{"formula": "InAlO3", "sg": "P63/mmc", "xc": "PBE", "formation energy [eV/atom]": -2.23}
{"formula": "ordered Si₀.₅Sn₀.₅", "sg": "P6₃mc, no. 186", "xc": "PBEsol", "formation energy [eV/atom]": 0.15}